Calculated properties

GeLaO8SiTa (I-4m2)
functional: DFT-PBE
volume: 12.5 Å³ per atom

Cd2SeTe (P3m1)
functional: PET-OMAD-S (machine-learned potential)
formation enthalpy: -0.45 eV per atom

O4TiW (100) surface (I-4m2), t_film = 3.9 Å
functional: DFT-PBE
DOS near EF (about ±0.2 eV): 0.504 states/eV per atom

FPSrZn, (100)-oriented film, thickness ≈ 8 Å, Cd substituted for the outermost Zn
functional: optB88-vdW
E_vac − E_CBM: 3.30 eV

chloromagnesite (Cl2Mg), 2D form, 1L nanosheet
functional: DFT (LDA)
E_vac − E_CBM: 2.51 eV

α-cristobalite-like CO2 (001) surface, t_film = 4.2 Å
functional: DFT-PBEsol
avg. NN distance rNN: 1.288 angstrom
height difference between the highest and lowest nuclei in the film: 4.419 angstrom
min. internuclear distance: 1.186 angstrom

PtSeTe (P-3m1), neutral selenium-on-tellurium antisite defect (SeTe), 24-atom host supercell
functional: SCAN
DOS near EF (about ±0.4 eV): 0.307 states/eV per atom

alpha-Ga4GeO8, neutral oxygen interstitial (O_i), supercell size: 26 atoms, reference: pure elements
functional: MACE-MPA-0+D3(BJ) (machine-learned potential)
defect formation enthalpy ΔHf: 1.76 eV